compound  space group  case  theory  remark  result
Ta2Si  I4/mcm  -  HSE  -  average DOS within approximately ±0.2 eV of the Fermi level 0.382 states/eV per atom
monoclinic Pd2Au2AgCu2  C2/m  (001) slab, 5.9 Å thick film  optB88-vdW  doubtful  average DOS within approximately ±0.2 eV of the Fermi level 0.364 states/eV per atom
Ni5Cu  P-6m2  -  HSE  -  average DOS within approximately ±0.2 eV of the Fermi level 0.303 states/eV per atom; spin polarisation near the Fermi level -26.70 %; largest local magnetic moment (spin contribution) 1.067 μ_B
V7Ge  I4/mmm  -  HSE  -  average DOS within approximately ±0.2 eV of the Fermi level 0.868 states/eV per atom